First-principles data

Task: estimate the r2SCAN+rVV10 result for a film of MoSe2(0001) (P6_3/mmc) on Ga2O3(0001) (R-3c).
Answer: work of separation 0.459 J m⁻², d_min (film–substrate) 2.88 Å and potential step due to the interface dipole -0.769 eV